Simulation summary

## Ge3Se6Ti (R3, No. 146)
r2SCAN+rVV10 results
volume: 24.1 Å³/atom

## O5Rb3Re (P-421m, No. 113)
r2SCAN0 results
calculated band gap: 5.05 eV

## CaAuAl (Pnma)
r2SCAN results
volume: 21.2 Å³/atom

## PoS2 (R-3m, No. 166)
HSE06, on the structure from r2SCAN+D4 results
electronic permittivity in HSE06: 11.24

## CaPb4Se5 (I4/mmm), (114) surface
r2SCAN+rVV10 results
surface energy: 0.44 J/m2

## Co2Ni (Pnma, No. 62)
r2SCAN results
formation energy: 0.00 eV/atom

## LiO2V (C2/m, No. 12)
r2SCAN+U results
shear modulus: 82 GPa
Young's modulus: 203 GPa

## AlMgO4V (Imma, No. 74)
r2SCAN+U results
largest atomic moment: 1.54 μB
magnetisation: 0.00 T
lead of parallel spins over the best other order: -2 meV per magnetic atom

## O4PbTe (P21/c, No. 14)
r2SCAN results
shear modulus: 31 GPa
Young's modulus: 81 GPa

## BrOSc (I4/m, No. 87)
r2SCAN+rVV10 results
calculated least direct gap: 4.26 eV

## Ba2InTaO6 (Fm-3m)
r2SCAN results
density: 7.73 g/cm³
energy above competing phases: -71 meV/atom
cohesive energy: 6.13 eV/atom

## Ir2Si3 (P63/mmc, No. 194), wavelength: 633, thickness: 10
r2SCAN results
yellowness b*: 3
chroma C*: 4
share of sunlight that a flat surface absorbs: 43 %
transmittance of daylight through a film 10 nm thick: 33 %
width of the hyperbolic range of photon energy: 0.00 eV
contrast of the reflectance between polarisations at 633 nm: 10 points

## WTe2 (P63/mmc), temperature: 600, bands: hse06, carriers: holes, doping: 19
strained cells' levels (r2SCAN, without spin-orbit coupling) results
holes' deformation potential: 3.9 eV

## HgPd4Pm (F-43m, No. 216)
r2SCAN results
share of the positive part of the expansion at 300 K that modes with a negative Grüneisen parameter cancel, by r2SCAN: 1 %
mean linear thermal expansion at 300 K in the full quasi-harmonic approximation by r2SCAN: 14.8 10⁻⁶/K

## AsGa2LiS2 (I-4m2, No. 119)
HSE06 results
complexity factor of the holes in HSE06: 1.2
hole mass in HSE06, in the lightest direction: 0.49 mₑ
hole mass in HSE06, in the heaviest direction: 1.64 mₑ
least vertical distance from the holes' band to the next, near its edge, in HSE06: 0.12 eV
assured complexity factor of the holes in HSE06: 1.2
assured density-of-states mass of the holes in HSE06: 0.74 mₑ

## C3N4Ti8 (C2/m, No. 12)
r2SCAN results
shear modulus: 182 GPa
Young's modulus: 441 GPa